Simulation summary

Compound	Space group	System	Functional	Remark	Result
hydroxylated (101) face of α-cristobalite SiO$_2$ with 4.9 OH nm⁻² present as single silanols	-	band of the skeletal bend at C bonded to three C and Hf (mixed with the skeletal bend at Hf bonded to six C and two O; skeletal bend at CH bonded to two C and Hf; the lower in wavenumber of 2 such; one mode per cell) at the reacting site after the step O-H* + Hf(MeCp)2Me(OMe) → O-Hf(MeCp)Me(OMe)* + MeCpH, 1.6 nm² surface cell	PBEsol	not checked against measurements; the product may have lower forms	infrared intensity per cell for polarization perpendicular to the surface 0.0 km/mol
Mn substituting for Ni at the (101) twin boundary in MnP-type NiSi	-	0.99 solute atoms per nm²	LDA + Landauer transport	the same calculation in r2SCAN missed its lab check on pure metals' clean boundaries; a lower structure may exist; the solute hardly binds there; the solute's site lies off the boundary plane; the functionals differ widely on the added resistance; what a magnetic solute adds depends strongly on the functional; may not be converged	solute-induced increase in specific grain boundary resistance -0.050 fΩ m²; areal resistance 1.53 fΩ m²; average electron reflection coefficient 49.2 %; G/A (Landauer) 0.3223 ×10¹⁵ S/m²
wurtzite GaN	-	boron–scandium defect pair (B$_\text{Ga}$–Sc$_\text{Ga}$), charge +1, Cs symmetry, atom: the defect's B, with 3 N as neighbours	r²SCAN	-	Einstein wavenumber ν̃_E in the stiffest direction with the remaining atoms held fixed 865 cm⁻¹; second-highest vibrational wavenumber from the single-atom partial Hessian (all other atoms frozen) 814 cm⁻¹; lowest vibrational wavenumber from the single-atom partial Hessian (all other atoms frozen) 633 cm⁻¹
amorphous indium zinc oxide with an atomic In:Zn ratio of 2:1	-	O atom (neighbours In at 2.03 Å (which has 5 O), In at 2.15 Å (6 O), In at 2.18 Å (6 O)), defect-free quenched configuration #5, spectral broadening 1 eV, measured ZnO peak used as the energy calibration standard	r2SCAN with half a core hole	not checked against measurements; a learned potential made the glass	O K-edge XANES peak height (absolute cross section, peak 1 of 4) 1.08 Mb; O K-edge absorption cross section at the 2nd of 4 peaks 0.79 Mb; photoabsorption cross-section σ at the 3rd of 4 O K-edge peaks 0.79 Mb; O K-edge NEXAFS peak height (absolute cross section, 4th of 4 peaks) 0.57 Mb
gaseous PH2(vinyl)	-	name: vinylphosphine	binary-encounter-Bethe (BEB) theory on G0W0 levels//ωB97X-D3(BJ)	this method missed its lab check	peak electron-impact TICS 9.78 Å²
an extra B atom in amorphous Ru80P20	-	relaxed from the largest voids, mean over sites	RPBE on r2SCAN geometries	not checked against measurements; a learned potential made the glass; some hops end in hardly any well	insertion energy at the transition state of the easiest hop, with respect to bulk B 0.44 eV
amorphous mixed oxide of indium, gallium and zinc in the atomic proportions 10:1:1	-	Ga atom (bonded to 4 O; 3.89 Å from the defect) at an O vacancy (charge +2; the missing O was bonded to 4 In; nearest metals In at 2.1 Å, In at 2.4 Å, In at 2.4 Å, In at 2.7 Å and In at 3.6 Å)	LAK on r2SCAN geometries	such values missed their lab check; a learned potential made the glass	⁷¹Ga quadrupolar coupling constant C_Q -15.5 MHz
reaction Ni(C$_2$H$_5$)Cl* + H* → NiCl* + C$_2$H$_6$* on Al-terminated NiAl(100)	-	-	rev-vdW-DF2	this method puts whole depositions too far uphill	reaction energy relative to isolated adsorbed species, without coadsorbate interactions 0.47 eV
amorphous In-Ga-Zn oxide (In:Ga:Zn = 1:3:6)	-	O atom (bonded to 1 Ga and 2 Zn; 2.99 Å from the defect) at an O vacancy (charge 0; the missing O was bonded to 1 Ga and 3 Zn; nearest metals Ga at 1.6 Å, Zn at 1.6 Å, Zn at 2.1 Å, Zn at 2.4 Å and Ga at 3.4 Å)	r²SCAN	not checked against measurements; a learned potential made the glass; with the core hole its sign may differ	initial-state O 1s core-level binding energy shift relative to the O average in the defect-free film -0.21 eV; O 1s binding energy shift in the initial-state approximation, relative to the same atom without the defect -0.23 eV
amorphous indium gallium oxide with an atomic In:Ga ratio of 3:1	-	In atom (bonded to 5 O; to 6 O without the defect; 2.82 Å from the defect) at an O vacancy (charge +2; the missing O was bonded to 3 In and 1 Ga; nearest metals Ga at 2.0 Å, In at 2.3 Å, In at 2.7 Å, In at 2.8 Å and In at 3.1 Å)	HSE06 on r2SCAN geometries	such values missed their lab check, which had only other elements; a learned potential made the glass	nuclear quadrupole interaction constant C_Q(¹¹⁵In) -352 MHz
bare rutile GeO2(110)	-	reaction Ge* + 2 Al(CH3)3(g) → [2 Al in Ge's place, with 2 CH3 adsorbed]* + Ge(CH3)4(g) at a top Ge atom (originally bonded to 5 O), 1.43 nm² cell	ωB97M-V//r2SCAN+rVV10	not checked against measurements; a state may be metastable; sensitive to the slab's thickness	ΔE$_{rxn}$ of the conversion -8.83 eV
N$_2$ on PF$_3$-precovered Ru(0001) (2.9 PF$_3$/nm²)	-	supercell area of 1.02 nm²	rev-vdW-DF2	-	shortest N–Ru bond length between adsorbate and surface 1.98 Å; d(N–N) in the adsorbate 1.12 Å
third transition state in the aqueous cleavage of the Si-H bond of SiH(OH)2-H by OH⁻	-	3 further explicit waters, etchant at 1 mol/L, associative path; at this point: H transfer	B3LYP-D4/C-PCM	-	Si-H bond distance (bond to the leaving group) 3.421 Å; magnitude of the imaginary wavenumber 1238 cm⁻¹
aminated monoclinic HfO2(001), with 3.8 bridging NH2 and 3.8 bridging OH per nm²	-	band of the O-H stretch of hydrogen-bonded OH bonded to two Hf (3 modes per cell) at the reacting site before the step N-H* + MoO2Cl2 → N-MoO2Cl* + HCl, 1.1 nm² cell	PBEsol	not checked against measurements; rough, from few k-points	infrared intensity per cell, sum of the two in-plane polarizations 7800 km/mol
clean anatase TiO$_2$(101)	-	C atom (in C2H6N; bonded to 3 H and N; one of 2 alike) of the adsorbed product of the step Ta(NMe2)5 → Ta(NMe2)4* + NMe2*, surface coverage 0.86 nm⁻²	r2SCAN+rVV10	the product may have lower forms	shortest C–H bond 1.08 Å; longest C-H bond distance 1.10 Å; interatomic distance between bonded C and N atoms 1.45 Å; height z (z = 0 at the top heavy atom of the adsorbate-free surface) 2.1 Å
diamond-cubic Ge	Fd$\bar{3}$m, no. 227	carbon–vacancy pair (C$_\text{Ge}$–V$_\text{Ge}$), at the measured lattice, charge -1, spin 1/2, about Cs symmetry, nucleus: Ge with 4 Ge at 2.44 to 2.45 Å, 6.43 Å from the atom with the most spin	DD-PBE0 on HSE06 geometries	sensitive to the k-mesh; the isotropic part lacks core polarization	⁷³Ge isotropic HF parameter a -1.61 MHz; ⁷³Ge dipolar hyperfine constant T (A∥ = a$_{iso}$ + 2T) -0.79 MHz